r²SCAN predicts that the (10-10) surface of Mg2SiO4 in P-3m1 has a specific surface energy of 1.64 J m-2. r²SCAN predicts that the (1 1 2) face of tetragonal ThCo2 in I41/amd, tetragonal has a specific surface energy of 1.46 J m-2. r²SCAN gives the (20-21) face of hexagonal Zn2AuInO4 in P-6m2, hexagonal a specific surface energy of 1.16 J m-2. r2SCAN+rVV10 predicts that the (12-38) face of rhombohedral As7Te7Cl6F in R3, rhombohedral has a specific surface energy of 0.30 J m-2. r²SCAN predicts that the (10-12) face of trigonal Mn4Co4Ni in P-3m1, trigonal has a specific surface energy of 1.84 J m-2. r2SCAN+U predicts that the (3 0 1) face of orthorhombic FeAlRh2O6 in Pmma, orthorhombic (remark: may be polar) has a specific surface energy of 1.60 J m-2. r2SCAN+rVV10 predicts that the (1 0 0) face of monoclinic Ag3BiCl7 in Cm, monoclinic (remark: may be polar) has a specific surface energy of 0.16 J m-2. r²SCAN gives the (10-14) face of rhombohedral NiMnAl2O6 in R3, rhombohedral (remark: may be polar) a specific surface energy of 2.02 J m-2. r2SCAN+rVV10 gives the (102) surface of VSCl in P21/m a specific surface energy of 0.26 J m-2. r²SCAN predicts that the (0001) face of rhombohedral Sr3Tc4O12 in R-3m, rhombohedral has a specific surface energy of 1.42 J m-2. r²SCAN predicts that the (1 1 2) face of tetragonal NaAgF4 in I4/mcm, tetragonal has a specific surface energy of 0.34 J m-2. r²SCAN predicts that the (213) surface of FePt2Cu in I4/mmm has a specific surface energy of 2.12 J m-2. r2SCAN+rVV10 gives the (118) surface of InGaGe2Te in I-4m2 a specific surface energy of 0.72 J m-2. r2SCAN+U+rVV10 gives the (0 1 0) face of orthorhombic FeWCl6 in Pmma, orthorhombic (remark: perhaps lowered by a distortion) a specific surface energy of 0.11 J m-2. r²SCAN gives the (0 0 1) face of orthorhombic V2NiPtSi2 in Pmn21, orthorhombic a specific surface energy of 2.36 J m-2. r2SCAN+U gives the (1 0 0) face of tetragonal SrYCuFeO5 in P4mm, tetragonal a specific surface energy of 1.32 J m-2.